According to MACE-MPA-0 (machine-learned potential), ordered Sb$_{2}$Se$_{0.5}$Te$_{2.5}$ in Cm, monoclinic has a V/N of 33.4 Å^3/atom.